DFT results

orthorhombic MnAl₆, Ag at the Al position (site 2 of 3), 1 of 24 replaced by r2SCAN → density of states N(E) averaged over approximately E_F ± 0.4 eV 0.372 states/eV per atom
GaAl₃As₂PBi (Cm, monoclinic) by PBEsol → bulk modulus B_0 65 GPa
L21 VNi₂Ga by WC → density of states N(E) averaged over approximately E_F ± 0.4 eV 1.038 states/eV per atom
CdZn₇S₆Se₂ (P1, triclinic), As at the Se position (next to 4 Zn), 1 of 4 replaced by r2SCAN+SOC (remark: doubtful: it includes the strain energy of another functional's geometry) → substitution energy E_sub 2.23 eV